* orthorhombic ordered Sn0.5Si0.5HfO4 (Immm): DFT-LDA heat of formation -3.19 eV atom⁻¹
* In6AlAs6Bi (R3m): PET-MAD-S 1.6 (machine-learned potential) heat of formation -0.32 eV atom⁻¹
* MgCu2Se2 (P-3m1): r²SCAN heat of formation -0.61 eV atom⁻¹
* tetragonal ordered Mg0.5Hg0.5BeTe2 (P-42m): DFT-LDA (remark: doubtful: it includes the strain energy of another functional's geometry) heat of formation -0.36 eV atom⁻¹
* tetragonal Mg3Rh2Cu (P4/mmm): PET-OMAD-S (machine-learned potential) heat of formation -0.32 eV atom⁻¹
* trigonal ordered SnS0.25Se1.75 (P3m1): r2SCAN+D3(BJ) heat of formation -0.46 eV atom⁻¹
* monoclinic Na2WO2F4 (C2/m): HSE heat of formation -2.50 eV atom⁻¹
* monoclinic Ba2PdPtH8 (C2/m): MACE-MPA-0 (machine-learned potential) heat of formation -0.54 eV atom⁻¹
* monoclinic CaZnP (C2/m): RPA@r2SCAN heat of formation -0.84 eV atom⁻¹
* cubic MgCo2In (Fm-3m): r2SCAN+rVV10 heat of formation 0.20 eV atom⁻¹
* trigonal ordered Ga0.5In0.5As0.5Sb0.5 (P3m1): HSE (remark: doubtful: it includes the strain energy of another functional's geometry) heat of formation -0.29 eV atom⁻¹
* tetragonal YRh2Sn (I4/mmm): r²SCAN heat of formation -0.83 eV atom⁻¹